La2Pd5Pt3Al6 (Pm) | rSCAN | average DOS within approximately ±0.4 eV of the Fermi level: 0.436 states/eV per atom
In₃Te₄ (R3̄m), zinc dopant on an indium site (site 1 of 2), substituted fraction x = 1/12 | HSE06+D3(BJ) (remark: doubtful) | average DOS within approximately ±0.4 eV of the Fermi level: 0.180 states/eV per atom
MgZr3N4 (I4/mmm), P substituting for N (next to 2 Mg and 4 Zr), 1 in 20 | HSE06 | average DOS within approximately ±0.4 eV of the Fermi level: 0.182 states/eV per atom
ScRuNiZn (F4̄3m), niobium dopant on a scandium site, substituted fraction x = 1/8 | r²SCAN+SOC | average DOS within approximately ±0.4 eV of the Fermi level: 0.563 states/eV per atom
Ce₂Ni₂Al₃Si₅ (Cm) | PBEsol (remark: doubtful: the average over energy may be far from the value at the Fermi level itself, and can even change the other way) | average DOS within approximately ±0.4 eV of the Fermi level: 0.932 states/eV per atom
TiTa₂W₈ (C2/m) | HSE06 | average DOS within approximately ±0.4 eV of the Fermi level: 0.457 states/eV per atom
Pd₉Ag₂Sn (P4/mmm), neutral palladium-site vacancy (site 3 of 4), supercell of 24 atoms | PBEsol | average DOS within approximately ±0.4 eV of the Fermi level: 0.841 states/eV per atom
NbWMo₂Te₈ (P6̄m2) | rVV10 | average DOS within approximately ±0.4 eV of the Fermi level: 0.342 states/eV per atom
FeB-type TiSi, magnesium dopant on a silicon site, Mg doping level: 12.5% | PBEsol | average DOS within approximately ±0.4 eV of the Fermi level: 0.548 states/eV per atom
TiCoNiCu (Pmmm) | vdW-DF2 | average DOS within approximately ±0.4 eV of the Fermi level: 0.444 states/eV per atom
ZrCrTa₂C₄ (C2/m) | r2SCAN | average DOS within approximately ±0.4 eV of the Fermi level: 0.199 states/eV per atom | spin polarization ratio near the Fermi energy: -23.46 % | largest local spin magnetic moment μ_spin: 2.434 μB
SrNb7O9 (P4/mmm), neutral Nb vacancy (site 1 of 3), 34-atom cell | PBEsol | average DOS within approximately ±0.4 eV of the Fermi level: 0.249 states/eV per atom
Mg2YAg (Cmcm) | LDA | average DOS within approximately ±0.4 eV of the Fermi level: 0.657 states/eV per atom
Y₂Ir₂O₇ (Fd3̄m), sulfur dopant on an oxygen site (next to 2 Ir), substituted fraction x = 1/28 | HSE06 | average DOS within approximately ±0.4 eV of the Fermi level: 0.320 states/eV per atom
Ti₂Pd₅Cu (I4/mmm) | BEEF-vdW | average DOS within approximately ±0.4 eV of the Fermi level: 1.068 states/eV per atom | spin polarization ratio near the Fermi energy: 34.10 % | largest local spin magnetic moment μ_spin: 0.433 μB
SrAgIn₂ (Cmcm), neutral indium on the strontium site, supercell of 32 atoms | r2SCAN | average DOS within approximately ±0.4 eV of the Fermi level: 0.370 states/eV per atom